Calculated properties

Calculations on an O atom (bonded to 2 Ga and 2 Zn; to 2 Ga and 1 Zn without the defect; 3.10 Å from the defect) at an O vacancy holding two H (charge +2; as one H on metal and a hydroxyl; the missing O was bonded to 1 In, 1 Ga and 1 Zn; nearest metals Zn at 1.9 Å, Ga at 2.0 Å, In at 2.5 Å, Ga at 2.7 Å and Ga at 3.1 Å) in amorphous InGaZnO4 with HSE06 on r2SCAN geometries (remark: such values missed their lab check; a learned potential made the glass) yield an oxygen-17 quadrupolar coupling C_Q of 2.26 MHz.